Computed values

When intermetallic PdIn<sub>3</sub>Sn (#12) is calculated with r2SCAN, the unscreened Drude ħω_p is 5.69 eV, the lowest unscreened intraband plasma energy over electric-field directions is 5.18 eV, the lowest plasmon energy ħω_pl is 11.74 eV, the localised surface plasmon Q factor (−ε<sub>1</sub>/ε<sub>2</sub>) for 633 nm light is 0.83, the solar absorptance of an opaque sample is 23 % and the luminous transmittance T<sub>lum</sub> for a 10 nm thin film is 17 %.
We ran r2SCAN+rVV10 on GaAgIBr<sub>3</sub> (#1) and found that its ⟨V<sub>Bader</sub>⟩(Ag) is 24.7 Å³, its ⟨V<sub>Bader</sub>⟩(Ga) is 13.3 Å³, its ⟨V<sub>Bader</sub>⟩(I) is 45.8 Å³ and its ⟨V<sub>Bader</sub>⟩(Br) is 37.8 Å³.
When RaTc<sub>2</sub>P<sub>2</sub> (radium technetium phosphide) (#139) is calculated with r2SCAN, the wavelength at the reflectance minimum is 450 nm and the reflectance at the local minimum of the reflection spectrum is 31 %.
When LiZr2Cd5 (I4/mmm) is calculated with r2SCAN, the maximum ρλ over the transport axes is 26.8 ×10⁻¹⁶ Ω m².